{"formula": "rock-salt ScS", "sg": "Fm-3m", "xc": "linear response in LDA", "largest Stoner factor": 0.35}